Calculated properties

At the PBE0-D3(BJ) level, the gas-phase reaction HfF2Cl2 → HfF2Cl + Cl (remark: not checked against measurements) shows a bond dissociation enthalpy, ΔH_298 of 502.2 kJ/mol and an entropy of reaction at 298 K and 1 bar of 138 J/(mol K).
At the CCSD(T)//PBE0-D3(BJ) level, the gas-phase reaction Se(SiH3)Cl → SeCl + SiH3 shows a bond dissociation enthalpy, ΔH_298 of 294.7 kJ/mol.